| formula | symmetry | system | functional | remark | electron work function [eV] |
|---|---|---|---|---|---|
| V₂PtSi₂ | #127 | (100) surface plane, d_slab = 12.4 Å | r2SCAN | doubtful | 4.1 |
| MgAgCu2 | - | (100) film, about 10 Å thick ({110} on the underlying tetragonal axes), with In for the outermost Ag | PBEsol | - | 4.0 |